DFT results

[r²SCAN, with a whole hole] monoclinic Rb2PO3 in C2/m, No. 12, element: O, hole: whole: O K-edge energy at the first inflection point (full core hole) = 533.7 eV, O K-edge first-peak energy with a full core hole = 534.2 eV, O K-edge XANES first-peak cross section (full core hole) = 1.526 Mb, energy of the strongest O K-edge peak (full core hole) = 534.2 eV
[r²SCAN, with a whole hole] triclinic Rb2Li2GeO4 in P-1, No. 2, element: O, hole: whole: O K-edge energy at the first inflection point (full core hole) = 531.8 eV, O K-edge first-peak energy with a full core hole = 534.7 eV, O K-edge XANES first-peak cross section (full core hole) = 1.146 Mb, energy of the strongest O K-edge peak (full core hole) = 534.7 eV
[r²SCAN, with a whole hole] MgMn2O4 in I41/amd, element: O, hole: whole: O K-edge energy at the first inflection point (full core hole) = 530.1 eV, O K-edge first-peak energy with a full core hole = 530.6 eV, O K-edge XANES first-peak cross section (full core hole) = 0.729 Mb, energy of the strongest O K-edge peak (full core hole) = 540.6 eV
[r²SCAN, with a whole hole] orthorhombic Ni2Mn3O8 in Pmn21, No. 31, element: O, hole: whole: O K-edge energy at the first inflection point (full core hole) = 529.6 eV, O K-edge first-peak energy with a full core hole = 530.5 eV, O K-edge XANES first-peak cross section (full core hole) = 0.946 Mb, energy of the strongest O K-edge peak (full core hole) = 543.2 eV
[r²SCAN, with a whole hole] post-perovskite CaPtO3, element: O, hole: whole: O K-edge energy at the first inflection point (full core hole) = 530.3 eV, O K-edge first-peak energy with a full core hole = 530.7 eV, O K-edge XANES first-peak cross section (full core hole) = 1.446 Mb, energy of the strongest O K-edge peak (full core hole) = 530.7 eV